## a free-standing (101) film of 12 cation layers cut from polar orthorhombic (Pca21) ZrO2, polar axis c, bare, faces named by its polarization as cut
r2SCAN+rVV10 results
remark: not checked against measurements; the film left that phase as it relaxed, and what it became depends on the search
excess stress per face along the cell's 5.06 Å edge (positive if tensile): -3.76 N/m
excess stress per face perpendicular to the cell's 5.06 Å edge (positive if tensile): 1.03 N/m

## gaseous Zn(nPr), name: propylzinc
G0W0@ωB97X-D3(BJ)//ωB97X-D3(BJ) results
remark: not checked against measurements
binding energy of occupied level 1 (counted from the highest, with levels of like energy grouped): 7.0 eV
binding energy of occupied level 2 (counted from the highest, with levels of like energy grouped): 9.5 eV
binding energy of occupied level 3 (counted from the highest, with levels of like energy grouped): 10.5 eV
binding energy of occupied level 4 (counted from the highest, with levels of like energy grouped): 12.1 eV
binding energy of occupied level 5 (counted from the highest, with levels of like energy grouped): 12.2 eV
binding energy of occupied level 6 (counted from the highest, with levels of like energy grouped): 12.9 eV

## reaction Ti(N(CH3)2)2Cl2* → Ti(N(CH3)2)2Cl* + Cl* on Si-terminated C54-TiSi2(111) precovered with 17.6 Ti per nm², in-plane cell area 1.36 nm²
r2SCAN+rVV10//rev-vdW-DF2 results
remark: the same calculation in rev-vdW-DF2 missed its lab check on clean surfaces' barriers; the program warned about an electronic state; an adsorbed state may be short-lived; it may split as it lands
activation barrier from the adsorbed reactant: 0.20 eV

## β-Si3N4 (0001) surface without adsorbates, surface Si atom (bonded to H and 3 N; 0.2 Å below the adsorbate-free surface's top heavy atom; one of 2 alike) beside reacted GeH4 (split into GeH3 (on N and Si) and H (on Si)), at a coverage of 0.67/nm²
HSE06 ΔSCF on r2SCAN+rVV10 geometries results
remark: its lab check passed, but had no case like this; the surface is metastable, as it has a lower form; other products may be lower
core-level Si 2p3/2 binding energy (from the vacuum level of the adsorbate-free surface, calibrated to one measured line): 107.17 eV
core-level Si 2p3/2 binding-energy shift (relative to the substrate's own line): 0.36 eV

## fluorinated m-HfO2(-111) slab with F coverage of 18.3 nm⁻², one impact of a neutral 50 eV Ar atom, incident along the normal, on a line that passes 1.88 Å from F 1.8 Å above the top and 1.18 Å from F 1.2 Å above the top, slab at 0 K
r2SCAN molecular dynamics results
remark: one trajectory, not a mean
greatest depth of the Ar (below the host's highest atom, negative above it): 1.09 Å
closest approach of the projectile to any F atom: 1.55 Å
closest approach of the projectile to any Hf atom: 2.06 Å
closest approach of the projectile to any O atom: 2.29 Å
greatest recoil energy of any of the slab's O atoms: 4.56 eV
greatest recoil energy of any of the slab's Hf atoms: 3.08 eV

## amorphous Ga-Zn oxide (Ga:Zn = 1:5), Zn atom (bonded to 4 O; 3.92 Å from the defect) at interstitial H (charge -1; as a hydroxyl; nearest metals Ga at 2.2 Å, Ga at 2.5 Å, Zn at 2.6 Å, Zn at 2.6 Å and Zn at 2.9 Å)
HSE06 on r2SCAN geometries results
remark: such values missed their lab check; a learned potential made the glass; it may ionize in a larger cell; metals trap two of the electrons, and in HSE06 such forms are almost never as stable as charge +1
quadrupole coupling C_Q of ⁶⁷Zn: 23.1 MHz

## amorphous indium-gallium oxide (2:1 In:Ga), O atom (bonded to 2 In and 1 Ga; to 3 In and 1 Ga without the defect; 1.70 Å from the defect) at interstitial H (charge -1; as a hydroxyl; nearest metals In at 2.6 Å, In at 2.6 Å, In at 2.6 Å, Ga at 2.8 Å and In at 2.9 Å)
r²SCAN results
remark: such values missed their lab check; a learned potential made the glass; it may ionize in a larger cell; metals trap two of the electrons, and in HSE06 such forms are almost never as stable as charge +1
quadrupole coupling C_Q of ¹⁷O: 3.71 MHz
field-gradient asymmetry η: 0.45

## the reaction NiCl2* + SiCl3* → NiCl* + SiCl4* on Ni/Si-terminated NiSi(010) (axes b < a < c)
optB88-vdW//rev-vdW-DF2 results
remark: this method puts whole depositions too far uphill
reaction energy (each species adsorbed separately): 0.64 eV

## (101)-oriented α-cristobalite SiO2 with 2.4 O–TMS and 2.4 OH surface groups per 100 Å², band of the rock of CH3 bonded to Si (mixed with the antisymmetric Si-C stretch of CH3 bonded to Si; the 3rd highest in wavenumber of 3 such; 2 modes per cell) at the reacting site after the step O-H* + SiMe3(NMe2) → O-SiMe3* + HNMe2, in-plane cell area of 1.6 nm²
r2SCAN+rVV10 results
remark: not checked against measurements; one of several forms of this termination; the product may have lower forms; less sure, as it couples to atoms that were held
infrared intensity (per cell, field normal to the surface): 0.3 km/mol

## H loss from SiHCl3* to give SiCl3* and H* on the Si-terminated (10-12) facet of NbSi2 already carrying 6.5 Br adatoms per nm², in-plane cell area 1.53 nm²
rev-vdW-DF2 results
remark: this method missed its lab check on clean surfaces' barriers; the surface itself rearranges; the barrier may be too high, as the path starts above the reactants' lowest state; the layer rearranges into a higher form than its reference, and a lower one may exist
activation barrier from the adsorbed reactant: 1.31 eV

## diamond cubic Si, gold–tellurium complex (Au_Si–Te_Si), charge +1, spin 1, about C3v symmetry, nucleus: Si with 4 Si at 2.34 to 2.36 Å, 3.86 Å from the atom with the most spin, mean of 6 alike
DD-PBE0 on HSE06 geometries results
remark: the ground state is unsure; the isotropic part lacks core polarization
isotropic ²⁹Si hyperfine coupling a: -6.22 MHz
axial ²⁹Si hyperfine coupling b (A∥ = a + 2b): -2.11 MHz

## 4H-SiC, silicon–silicon complex (Si_C–Si_C), 4H polytype, charge 0, on the C site with 4 Si at 1.89 Å and the C site with 4 Si at 1.88 to 1.90 Å, atom: Si with 4 Si at 2.14 to 2.16 Å, part of the defect
HSE06 ΔSCF on r2SCAN geometries results
remark: such values missed their lab check; the frozen core may make Si's shifts 10 to 20% too large
core-level Si 2p binding-energy shift (relative to the mean over Si's sites in the perfect crystal): -3.01 eV

## [V(H2O)6]³⁺(aq) + NH2OH(aq) ⇌ [V(NH2OH)(H2O)5]³⁺(aq) + H2O, ligand, in any protonation state: hydroxylamine
ωB97M-V/C-PCM//B3LYP-D4 with no outer waters results
remark: the same calculation in ωB97M-V/SMD missed its lab check
log10 of the binding constant at 25 °C: 10.2

## MgZnO2, Pmc2₁ phase, with 12.5% of Zn replaced by Nb (2.6 × 10^21 cm^-3), ordered alloy, periodic neutral dopants, undoped r2SCAN lattice, site symmetry m, no SOC
LAK on r2SCAN geometries results
remark: not checked against measurements; the host is distorted throughout the cell; another form is close in energy, and other methods may prefer it
calculated mean energy of the majority-spin Nb d level in the gap (above the valence band edge): 3.17 eV
calculated bottom of the majority-spin Nb d level in the gap (above the valence band edge): 3.14 eV
calculated top of the majority-spin Nb d level in the gap (above the valence band edge): 3.19 eV
filling of the majority-spin Nb d level in the gap: 100 %
share on Nb of the majority-spin Nb d level in the gap: 80 %

## amorphous In-Ga-Zn-O (In:Ga:Zn = 1:3:2), In atom (neighbours O at 2.09, 2.09, 2.14, 2.18 and 2.21 Å; nearest metal Ga at 3.25 Å; 2.48 Å from the defect) at interstitial H (charge +1; as a hydroxyl; nearest metals Zn at 2.4 Å, In at 2.5 Å, Zn at 2.6 Å, Ga at 2.8 Å and Zn at 3.5 Å)
HSE06 on r2SCAN geometries results
remark: such values missed their lab check, which had only other elements; a learned potential made the glass
quadrupole coupling C_Q of ¹¹⁵In: 238 MHz
field-gradient asymmetry η: 0.07

## TiN (space group Fm-3m, #225), ordered substitutional alloy with Mo occupying 1/8 of the Ti sites, neutral Ti7MoN8 cell of symmetry Fm-3m, in tension along [100], other stresses relaxed
r²SCAN results
distance between the Ti-N neighbours that the load stretches most (at 12.5% tensile strain): 2.367 Å
distance between the Ti-N neighbours that the load stretches most (at 15% tensile strain): 2.419 Å
distance between the Ti-N neighbours that the load stretches most (at 17.5% tensile strain): 2.475 Å

## bare θ-TaN(0001), ending in Ta, surface Ta atom (bonded to 3 N, and to 2 C, O and Mo of the adsorbate; level with the adsorbate-free surface's top heavy atom) beside reacted Mo(CO)6 (split into C5MoO5 (on Ta) and CO (on Ta)), at a coverage of 1.12/nm²
RPBE ΔSCF on r2SCAN+rVV10 geometries results
remark: its lab check passed, but had no case like this; the surface is metastable, as it has a lower form; other products may be lower
core-level Ta 4f7/2 binding-energy shift (relative to the substrate's own line): -0.14 eV

## zinc-blende GaP (space group F-43m, #216), titanium atom occupying a gallium lattice site (Ti_Ga), total magnetization (μB): 1 for q = 0, 2 for q = -1
DD-r2SCAN results
remark: such values missed their lab check
relaxation energy (charge 0, from the geometry of charge -1): 0.10 eV
Huang Rhys factor (charge 0, from the geometry of charge -1): 3.5
effective phonon energy (charge 0, along the 0/-1 configuration coordinate): 24 meV
relaxation energy (charge -1, from the geometry of charge 0): 0.10 eV
Huang Rhys factor (charge -1, from the geometry of charge 0): 3.4
effective phonon energy (charge -1, along the 0/-1 configuration coordinate): 25 meV

## BeO:Mg (50 cat%), layered hexagonal structure with the layers fixed flat, zero pressure, one Be24Mg24O48 SQS
r²SCAN results
remark: not checked against measurements
lattice constant a: 3.098 Å
lattice constant c: 4.455 Å

## Si–Si bond cleavage by water in the Si cluster model Si(SiH3)F2-SiH3 in the aqueous phase, in pure water, 6 extra waters treated explicitly, associative pathway other than the most favorable one found
ωB97M-V/C-PCM//B3LYP-D4 results
remark: this method missed its lab check
Gibbs energy barrier at 25 °C (largest rise from the reactants or any minimum reached first): 82.7 kJ/mol

## amorphous indium-zinc oxide (2:1 In:Zn), O atom (bonded to 2 In and 1 Zn; 3.74 Å from the defect) at interstitial H (charge -1; as H on metal; nearest metals Zn at 1.7 Å, In at 2.1 Å, In at 2.2 Å, In at 3.0 Å and In at 3.0 Å)
r²SCAN results
remark: not checked against measurements; a learned potential made the glass; usually not the lowest form at this charge; without the cell's charged background, about 0.2 eV higher per unit of positive charge; with the core hole its sign may differ
initial-state O 1s binding-energy shift (relative to its element's mean in the defect-free film): -0.48 eV
initial-state O 1s binding-energy shift (relative to the same atom without the defect): -0.04 eV

## amorphous indium-gallium oxide (3:1 In:Ga), H atom (neighbours In at 1.84 Å (which has 4 O), In at 1.93 Å (5 O); nearest O at 2.56 and 2.65 Å; H at 2.06 Å) at an O vacancy holding two H (charge 0; as two H on metals; the missing O was bonded to 4 In; nearest metals In at 2.2 Å, In at 2.2 Å, In at 2.2 Å, In at 2.4 Å and In at 3.7 Å)
r²SCAN results
remark: such values missed their lab check, which had only other elements; a learned potential made the glass
quadrupole coupling C_Q of ²H: 0.066 MHz
field-gradient asymmetry η: 0.14

## reaction Al(N(CH3)2)3* → Al(N(CH3)2)2* + N(CH3)2* on Al/Sc-terminated Al3Sc(111) precovered with 2.0 acac per nm², 2.03 nm² cell, acac: acetylacetonate
harmonic transition-state theory on RPBE//rev-vdW-DF2 results
remark: the layer rearranges into a higher form than its reference, and a lower one may exist; may be too fast, as any rise to the separated fragments isn't counted; the reactant is unbound in this method, so this means little
log10 of the forward rate constant in s⁻¹ (200 °C): 5.3
log10 of the forward rate constant in s⁻¹ (300 °C): 6.6
log10 of the forward rate constant in s⁻¹ (400 °C): 7.6

## the first transition state in the aqueous cleavage of the Si-O bond of Si(OH)F2-OSiH3 (a cluster model of SiO2) by HF, 1 further explicit water, etchant at 1 mol/L, associative path; at this point: Si-F forms and H transfer
B3LYP-D4/C-PCM results
Si-O distance (bond to the leaving group): 1.622 Å
magnitude of the imaginary frequency: 214 cm-1
Si-F distance (forming bond): 2.081 Å
angle between the forming bond and the bond to the leaving group: 85 degrees

## amorphous gallium-zinc oxide (5:1 Ga:Zn), O atom (bonded to 3 Ga; 2.57 Å from the defect) at two interstitial H from a split H2 (charge 0; as one H on metal and a hydroxyl; the metals nearest to either H are Ga at 1.6 Å, Ga at 2.4 Å, Ga at 2.5 Å, Zn at 2.8 Å and Ga at 3.0 Å)
r²SCAN results
remark: not checked against measurements; a learned potential made the glass; with the core hole its sign may differ
initial-state O 1s binding-energy shift (relative to its element's mean in the defect-free film): 0.10 eV
initial-state O 1s binding-energy shift (relative to the same atom without the defect): -0.49 eV

## aqueous cleavage of the Ge-S bond of Ge(OH)3-SGeH3 (a cluster model of sulfur-passivated germanium) by HF, associative attack at 1 molar etchant, with 3 more water molecules included explicitly
LC-ωPBE-D3(BJ)/SMD//B3LYP-D4 results
remark: this method missed its lab check
Gibbs energy of the reactant complex relative to the separated reactants (25 °C): 20.1 kJ/mol
Gibbs energy of the first transition state relative to the separated reactants (Ge-F forms and H transfer, 25 °C): 48.6 kJ/mol
Gibbs energy of the first intermediate relative to the separated reactants (adduct, 25 °C): 33.2 kJ/mol
Gibbs energy of the second transition state relative to the separated reactants (H transfer, 25 °C): 70.2 kJ/mol
Gibbs energy of the second intermediate relative to the separated reactants (adduct, 25 °C): 61.4 kJ/mol

## gaseous NiF(OH), name: fluoro(hydroxo)nickel
binary-encounter-Bethe (BEB) theory on Hartree-Fock orbitals with an ωB97M-V threshold results
remark: not checked against measurements
total electron-impact ionization cross section at 12 eV: 0.0147 Å²
total electron-impact ionization cross section at 15 eV: 0.235 Å²

## gas-phase dissociative ionization e⁻ + CoCp(C2Me2)(CO) → Co(C2Me2)(CO) + Cp⁺ + 2 e⁻, C2Me2: 2-butyne
PBE0-D3(BJ)//ωB97X-D3(BJ) results
remark: not checked against measurements; the double hybrid and the other functionals disagree
thermochemical threshold energy at 0 K: 11.10 eV

## amorphous In-Ga-Zn oxide (In:Ga:Zn = 3:1:1), O atom (bonded to 3 Ga; 3.00 Å from the defect) at interstitial H (charge -1; as H on metal; nearest metals In at 1.8 Å, In at 2.3 Å, In at 2.7 Å, In at 3.0 Å and Ga at 3.2 Å)
r²SCAN results
remark: such values missed their lab check; a learned potential made the glass; usually not the lowest form at this charge
quadrupole coupling C_Q of ¹⁷O: 5.20 MHz
field-gradient asymmetry η: 0.12

## reaction Ni(dmap)2(g) + 2 SiH4(g) → NiSi2(s) + Hdmap(g) + CH3N(CH3)CH2C(CH3)O(g) + 4 H2(g), Hdmap: 1-dimethylamino-2-propanol, dmap: 1-dimethylamino-2-propoxide
ωB97M-V with measured sublimation enthalpies and rev-vdW-DF2's formation energy of the solid results
remark: this method missed its lab check
reaction enthalpy at 298 K: -1.45 eV

## bare Mo(110), W atom (in C10H24N3W; bonded to 3 N, and to Mo of the surface) of reacted W(NtBu)2(NMe2)2 (split into C10H24N3W (on Mo) and C2H6N (on Mo)), coverage 0.65 per nm²
RPBE ΔSCF on r2SCAN+rVV10 geometries results
remark: not checked against measurements; other products may be lower; less sure for a transition metal in a compound
core-level W 4f7/2 binding-energy shift (relative to W bonded to 4 N in gaseous W(NtBu)2(NMe2)2, after adding the adsorbate-free surface's work function): -1.55 eV

## hexagonal La2O3 (space group P-3m1, #164), silicon–hydrogen complex (Si_La–H_i), charge 0, Cs symmetry, local vibrational mode: the 6th highest of 7
r²SCAN results
share of the mode's kinetic energy (on an O 1.68 Å from the defect's Si): 0.40
share of the mode's kinetic energy (on the defect's H): 0.32
share of the mode's kinetic energy (on the defect's Si): 0.16
share of the mode's kinetic energy (on an O 1.65 Å from the defect's Si): 0.06
angle of the motion from the c axis (for the defect's H): 55 degrees